Ni₃Si (space group Pm-3m, cubic), nitrogen interstitial defect (Nᵢ), lowest-energy site, N coordinated by 6 Ni
functional: r2SCAN
N vibrational energy ħω (lowest of three modes, frozen host lattice): 88 meV
ħω_2 of N in the frozen host (ω_1 ≤ ω_2 ≤ ω_3): 88 meV
ħω_max of the three N modes (fixed host): 88 meV

Al₂Au (space group Fm-3m, cubic), nitrogen interstitial defect (Nᵢ), a further low-energy site, N surrounded by 3 Al and 1 Au, offset 1.51 Å from the closest undisplaced Al position
functional: r2SCAN
N vibrational energy ħω (lowest of three modes, frozen host lattice): 43 meV
ħω_2 of N in the frozen host (ω_1 ≤ ω_2 ≤ ω_3): 63 meV
ħω_max of the three N modes (fixed host): 74 meV